Simulation summary

intermetallic Mn24Co5 (space group No. 1) by r2SCAN => d ln M/d ln V 0.89, K 83.1 GPa
Ti2Ni2RhIrGa2 (space group P-4m2) by r2SCAN => ratio of bulk to shear moduli (K/G) 3.39, P-wave velocity VP 5.33 km/s, S-wave velocity VS 2.45 km/s, average sound velocity 2.76 km/s, Debye temperature 345 K, minimum lattice contribution to the thermal conductivity 1.0 W/m·K
LaBa2TeO6 (space group No. 12) by r2SCAN => La quadrupolar coupling constant CQ (absolute value) 18.1 MHz, max. NQR freq. (La) 3.69 MHz, zz component of the Te electric-field-gradient tensor in its principal axis system -0.48 ×10²¹ V/m², quadrupole asymmetry parameter for tellurium 0.17
C16H28Cu4I4N4O2S2 (space group No. 2) by r²SCAN+rVV10 => volume 12 A^3/atom